Computed values

Within HSE06-D3(BJ)//r2SCAN+rVV10, the etch step (*O)3SiCl + HF(g) + H2O(g) → (*O)2SiClF + *OH + H2O(g) (HF breaking the Si-O back bond, with H2O as the proton's relay) on OH-terminated SiO2(101) (α-cristobalite, single silanols, 4.9 OH nm⁻²) (lateral cell size: 1.63 nm²) (remark: r2SCAN+rVV10 missed its lab check on barriers; a better way to the gas may need less; a higher saddle may lie on the way; a lower path may exist) is found to have a ΔE_overall (maximum of later-state minus earlier-state energy, incl. desorption) of 1.72 eV.
Within HSE06 on r2SCAN geometries, an O atom (bonded to 1 In and 2 Ga; 3.24 Å from the defect) at interstitial H (charge -1; as a hydroxyl; nearest metals Ga at 2.3 Å, Ga at 2.8 Å, In at 3.3 Å, In at 3.3 Å and In at 3.6 Å) in melt-quenched amorphous InGaZnO4 (quench rate 270 K/ps) (remark: such values missed their lab check; a learned potential made the glass; metals trap two of the electrons, and in HSE06 such forms are almost never as stable as charge +1) is found to have a C_Q(¹⁷O) of 6.65 MHz.
The etch step (*O)(*Si)(*SiH)SiF + HF(g) → (*O)(*SiH)SiF2 + *SiH (HF breaking the Si-Si back bond; O inserted in one of its back bonds) on Si(100)-(2×1), with one H on each dimer atom (1.18 nm² cell) was studied in ωB97M-V//r2SCAN+rVV10 (remark: not checked against measurements), where its adsorption energy of the reactant in the initial state, negative when bound equals -0.39 eV and its reaction energy from the separated reactants to the product equals -1.58 eV.
Within optB88-vdW//rev-vdW-DF2, the step with initial state cyclo[C(C(CH)(CH3))CCHC(CH3)(O)CHCH]* and final state cyclo[C(C(C)(CH3))CCHC(CH3)(O)CHCH]* + H* on Ru (10-11) (remark: not checked against measurements) is found to have a reaction energy with each species adsorbed separately of -0.12 eV.
Within r2SCAN meta-GGA, an N atom (bonded to 5 Ti at 2.08 to 2.17 Å and 1 Al at 2.28 Å; bonded to the added Al; 2.1 Å into the electrode from the electrode's outer plane) at Al on Ti's site (in the electrode's outer plane) in a stack of monoclinic HfO2(010) between TiN(001) electrodes with 3.7 more O per nm² (remark: one small model of the interface) is found to have a net atomic charge of N from Bader analysis of the ground state of -1.84 e.
Within r2SCAN+rVV10//rev-vdW-DF2, BBr adsorbed on Mo(110) (remark: the same calculation in rev-vdW-DF2 missed its lab check) is found to have a formation energy E_f with respect to gaseous BH3, HBr and H2 of -2.61 eV.
interstitial H near the interface of h-BN on monolayer MoS2 (0.5 Å into the h-BN from interface 1, bonded to 1 N at charge +1, bonded to 1 S at charge -1) was studied in HSE06+D3(BJ) (remark: one site in one model; includes a wider rearrangement of the stack; not converged with the cell's size; this method missed its lab check), where its thermodynamic charge transition level ε(+1/-1) relative to the valence band maximum of monolayer MoS2 equals 2.07 eV, its transition level below conduction band of monolayer MoS2 (+1/-1) equals 0.05 eV, its transition level above valence band of h-BN (+1/-1) equals 2.48 eV and its transition level below conduction band of h-BN (+1/-1) equals 3.05 eV.
Within harmonic transition-state theory on rev-vdW-DF2, the loss of one H atom from adsorbed CH3CHCH2 to the Co(0001) surface, leaving CH3CHCH* and H* (remark: this method missed its lab check on barriers) is found to have a 200 °C forward rate constant, log10(k/s⁻¹) of 9.2, a 300 °C forward rate constant, log10(k/s⁻¹) of 10.0, a 400 °C forward rate constant, log10(k/s⁻¹) of 10.5, a log10 of the site-normalized backward rate constant in s⁻¹ at unit coverages, 300 °C of 8.7 and a log10 γ at 300 °C, γ = reaction probability per gas-surface collision of 0.0.
An In atom (neighbours O at 2.11, 2.12, 2.24, 2.25, 2.25, 2.41 and 2.52 Å; nearest metal Ga at 3.01 Å; 4.79 Å from the defect) at an O vacancy (charge +1; the missing O was bonded to 3 In and 1 Ga; nearest metals In at 2.1 Å, In at 2.2 Å, In at 2.5 Å, Ga at 3.2 Å and Ga at 3.2 Å) in indium gallium oxide (amorphous, 1 In per 1 Ga) was studied in HSE06 on r2SCAN geometries (remark: not checked against measurements; a learned potential made the glass; this method's Ga and In couplings were 30 to 70% too small in two measured radicals; the isotropic part lacks core polarization; this form is never the stable one in HSE06), where its isotropic hyperfine parameter a for In-115 equals 141 MHz, its principal value of A(¹¹⁵In) with the smallest magnitude equals 138 MHz, its A_mid(¹¹⁵In) (hyperfine principal value of intermediate magnitude) equals 138 MHz and its strongest principal hyperfine coupling to the indium-115 nucleus equals 147 MHz.
Within HSE06 hybrid DFT, a defect pair of aluminum on the gallium site and a native oxygen interstitial in monoclinic gallium oxide (charge-state-specific ground-state geometry) (remark: not checked against measurements) is found to have a (0/2-) defect level above the top of the valence band of 3.26 eV, a shift per unit pressure of the (0/-2) defect level measured from the valence band edge, ET − EV of 4 meV/GPa and a rate of change with pressure of EC − ET for the (0/-2) level of 42 meV/GPa.
A native hafnium interstitial in monoclinic hafnium oxide (space group P2_1/c) (net magnetization 1 μB (q = +3), 0 μB (q = +2)) was studied in r2SCAN meta-GGA, where its ΔQ (+3/+2) equals 3.01 amu^½ Å and its largest atomic displacement between the +3 and +2 charge states equals 0.14 angstrom.
the ligand exchange reaction [Ru(H2O)6]³⁺ + H2NSO3⁻ → [Ru(H2NSO3)(H2O)5]²⁺ + H2O in water (ligand, in any protonation state: sulfamate) was studied in PBE0-D3(BJ)/SMD//B3LYP-D4 with 12 explicit outer waters (remark: the same calculation in ωB97M-V/SMD missed its lab check; the method's mean absolute error on like measurements is 2.2 log units), where its log₁₀ K_bind (25 °C) equals 7.3.